{"formula": "W₈Mn", "sg": "I4/mmm", "xc": "DFT-r2SCAN", "CIE L*": 79, "a*": 3, "CIELAB b* (+ yellow, − blue)": 1, "CIELAB chroma C*": 3}
{"formula": "Pd₅Ga₂Sn", "sg": "I4/mcm", "xc": "DFT-r2SCAN", "CIE L*": 81, "a*": -3, "CIELAB b* (+ yellow, − blue)": 4, "CIELAB chroma C*": 5}
{"formula": "Mg₂Pd₅Sn", "sg": "Pbam", "xc": "DFT-r2SCAN", "CIE L*": 84, "a*": 1, "CIELAB b* (+ yellow, − blue)": 5, "CIELAB chroma C*": 5}
{"formula": "Hf₂AuSb₃", "sg": "P4̄m2", "xc": "DFT-r2SCAN", "CIE L*": 73, "a*": 8, "CIELAB b* (+ yellow, − blue)": 4, "CIELAB chroma C*": 9}